Simulation summary

InCdSbTe in R3m
functional: hybrid DFT (HSE06)
formation enthalpy: -0.39 eV per atom

CrV6Ge in P3
functional: DFT (r2SCAN)
formation enthalpy: -0.18 eV per atom

Ca3SiO5 in I4/mcm
functional: rSCAN
remark: doubtful: it includes the strain energy of another functional's geometry
formation enthalpy: -3.28 eV per atom
experimental value: Ca3SiO5 (phase not stated): formation enthalpy = -688.4 kcal/mol (298 K)

In2Sc2YN5 in R3m
functional: DFT (PBEsol)
formation enthalpy: -1.12 eV per atom

ordered Ge0.5Sn0.5SSe in Cm
functional: HSE06+D3(BJ)
formation enthalpy: -0.38 eV per atom

ordered Ba0.5Sr0.5HBr2 in P1, P1 order with 67% unlike pairs
functional: DFT-LDA
remark: doubtful: it includes the strain energy of another functional's geometry
formation enthalpy: -2.00 eV per atom

BiSnTe3 in R-3
functional: DFT-LDA
remark: doubtful: it includes the strain energy of another functional's geometry
formation enthalpy: -0.12 eV per atom

TiMn2Ga5 in I4/mmm
functional: DFT (PBEsol)
formation enthalpy: -0.30 eV per atom

Ir2GeB2 in I4/mmm
functional: RPA@r2SCAN
formation enthalpy: -0.07 eV per atom

ZnCo3Ti2 in R-3m
functional: DFT (PBEsol)
formation enthalpy: -0.26 eV per atom

MoCaF6 in Fm-3m
functional: DFT (r2SCAN)
formation enthalpy: -3.27 eV per atom

SnCu2Sr2Se5 in C2/m
functional: DFT (PBEsol)
formation enthalpy: -0.95 eV per atom

La4IrSeS2 in P2/m
functional: DFT (PBEsol)
formation enthalpy: -1.73 eV per atom

NbTi2SiC4 in P3m1
functional: DFT (PBEsol)
formation enthalpy: -0.06 eV per atom

AgMgCl3 in R-3
functional: PET-OMAD-S (machine-learned potential)
formation enthalpy: -1.30 eV per atom

LaYO2Te in I4mm
functional: hybrid DFT (HSE06)
formation enthalpy: -3.16 eV per atom